Compound, Case, Method, Result
gas-phase reaction SiI4 → SiI3 + I, -, r²SCAN-D4//PBE0-D3(BJ), ΔH_rxn at 298 K 251.2 kJ mol⁻¹
fluorite-type nickel disilicide, r2SCAN structure, LAK, ρ₀λ product (constant mean free path approximation) 14.3 ×10⁻¹⁶ Ω m²